First-principles data

B1 TiC, B_C, sublattice concentration 1/16
functional: PBEsol
substitution energy: 1.16 eV

eta2-AlCu in C2/m, Zn substituting for Cu (site 3 of 3), 1 in 15
functional: PBEsol
substitution energy: 0.73 eV

β-InSe in P63/mmc, hexagonal, Sn_In, sublattice concentration 1/16
functional: MACE-MPA-0+D3(BJ) (machine-learned potential)
substitution energy: 0.34 eV

Ti8C5 in R-3m, N substituting for C (site 2 of 3), 1 in 10
functional: PET-MAD-S 1.6 (machine-learned potential)
substitution energy: -2.26 eV

HfGeO4 in I41/a, Sb substituting for Ge, 1 in 4
functional: PBE
remark: doubtful
substitution energy: 2.52 eV

ordered Sc0.75Al0.25N in Cmmm, orthorhombic, C_N (next to 1 Al and 5 Sc), sublattice concentration 1/16
functional: PBE
remark: doubtful: it includes the strain energy of another functional's geometry
substitution energy: 3.80 eV

CdZnSn2O6 in R3, Cu substituting for Cd, 1 in 4
functional: LDA
substitution energy: 2.18 eV

fcc Pa, Ta_Pa, sublattice concentration 1/27
functional: PBEsol
substitution energy: 0.95 eV

Au2O3 (gold oxide) in Fdd2, orthorhombic, N_O (2-fold site), sublattice concentration 1/18
functional: PBEsol
substitution energy: 2.97 eV

ordered Sn0.125Si0.875 in Amm2, orthorhombic, Bi_Sn, sublattice concentration 1/4
functional: PET-MAD-S 1.6 (machine-learned potential)
substitution energy: 0.85 eV

WTe2 (tungsten telluride), Re_W in a sheet, sublattice concentration 1/12
functional: PBE
remark: doubtful: it includes the strain energy of another functional's geometry
substitution energy: 1.02 eV

InGaSSe in P3m1, As substituting for S (next to 3 In), 1 in 8
functional: MACE-MPA-0+D3(BJ) (machine-learned potential)
substitution energy: 1.80 eV

Zr2Si in I4/mcm, Al substituting for Si, 1 in 8
functional: PET-OMat-S (machine-learned potential)
substitution energy: 1.32 eV

ordered Sc0.5In0.25Ga0.25N in P21/m, monoclinic, Ti_Ga, sublattice concentration 1/4
functional: SevenNet-0+D3(BJ) (machine-learned potential)
substitution energy: -3.06 eV

Cu4InGa3O8 in P2/m, Hg substituting for Cu (site 1 of 2), 1 in 8
functional: PBEsol
substitution energy: 1.40 eV

rock-salt TiN in Fm-3m, C substituting for N, 1 in 16
functional: SevenNet-0 (machine-learned potential)
substitution energy: 1.59 eV

HfTiO4 in Cm, Pd substituting for Ti (6-fold site), 1 in 8
functional: PBE
substitution energy: 9.07 eV

Al2Cu intermetallic in P-3m1, trigonal, Au_Cu, +2% (0001) biaxial strain ({111} of the parent cubic lattice), 1 out of 9 replaced
functional: PBEsol
substitution energy: -0.56 eV

CuAl2-type Zr2Ni, Ti_Zr, sublattice concentration 1/16
functional: MACE-MPA-0 (machine-learned potential)
substitution energy: 0.28 eV

ordered W0.5Mo0.5O3 in P4mm, tetragonal, Ta_Mo, sublattice concentration 1/4
functional: PBE
substitution energy: -1.46 eV

KMgP (potassium magnesium phosphide) in Cmme, orthorhombic, Ba_K, -4.5% biaxial strain in the (110) plane (indexed on the ordered cell), 1 in 8
functional: r²SCAN
substitution energy: 0.56 eV

HfZrTiSe6 (hafnium zirconium titanium selenide) in P3m1, trigonal, Sb_Zr, sublattice concentration 1/4
functional: PBE+D3(BJ)
substitution energy: 4.11 eV

CdTe (cadmium telluride), In_Cd, sublattice concentration 1/16
functional: PW91
remark: doubtful: it includes the strain energy of another functional's geometry
substitution energy: 0.88 eV

ordered Sn0.5Si1.5GeC in P3m1, trigonal, In_Sn, sublattice concentration 1/4
functional: PET-MAD-S 1.6 (machine-learned potential)
substitution energy: -0.16 eV